| formula | symmetry | functional | result |
|---|---|---|---|
| Mg2Au8Sn | Immm | r²SCAN | average Bader volume of Mg 5.6 Å³; average Bader volume of Au 21.9 Å³; average Bader volume of Sn 16.3 Å³ |
| Ca₂Fe₂CP₂ | #12 | r²SCAN | average Bader volume of Ca 13.0 Å³; average Bader volume of Fe 11.8 Å³; average Bader volume of C 14.6 Å³; average Bader volume of P 24.1 Å³ |
| CsAs₂Se₄ | #2 | r²SCAN+rVV10 | average Bader volume of Cs 35.0 Å³; average Bader volume of As 21.8 Å³; average Bader volume of Se 30.8 Å³ |
| Y₂GeSe | #166 | r²SCAN+rVV10 | average Bader volume of Y 16.1 Å³; average Bader volume of Ge 34.1 Å³; average Bader volume of Se 33.0 Å³ |